Ac7Ca14P6NI28 (space group P3) | r²SCAN | V/N: 39.8 Å^3/atom
SiC (space group P21) | r²SCAN | total magnetic moment per atom: 0.00 μ_B/atom